DFT results

Within r2SCAN+rVV10//rev-vdW-DF2, Mo(CH2CHCH2)Cp(CO)2 adsorbed on Mo(321) precovered with 6.6 CO per nm² (slab area 1.67 × 10⁻¹⁴ cm² per cell) (remark: the same calculation in rev-vdW-DF2 missed its lab check on clean surfaces; an adsorbate's ring lies on the surface, and has nearly left its metal; an adsorbed state may be short-lived) is found to have a ΔE<sub>ads</sub> relative to the clean surface (positive = weaker adsorption) of 2.57 eV.
atomic H adsorbed on Rh(211) precovered with 2.2 (EtCp) per nm² (1.78 nm² cell) was studied in optB88-vdW//rev-vdW-DF2 (remark: the same calculation in rev-vdW-DF2 missed its lab check on clean surfaces; the search may have missed a lower arrangement of the layer; the clean surface's cell may differ in width), where its ΔE<sub>ads</sub> relative to the clean surface (positive = weaker adsorption) equals 0.08 eV.
Within RPBE//rev-vdW-DF2, CH<sub>2</sub> adsorbed on the (0001) surface of ruthenium precovered with 1.3 hfac per nm² (1.59 nm² cell, hfac: hexafluoroacetylacetonate) (remark: the same calculation in rev-vdW-DF2 missed its lab check on clean surfaces; the clean surface's cell may differ in width) is found to have a ΔE<sub>ads</sub> relative to the clean surface (positive = weaker adsorption) of -0.06 eV.
CHOH adsorbed on the Ir(111) surface with 1.9 preadsorbed EtCp ligands per nm² (slab area 1.61 × 10⁻¹⁴ cm² per cell) was studied in r2SCAN+rVV10//rev-vdW-DF2 (remark: the same calculation in rev-vdW-DF2 missed its lab check on clean surfaces; the clean surface's cell may differ in width), where its ΔE<sub>ads</sub> relative to the clean surface (positive = weaker adsorption) equals 0.24 eV.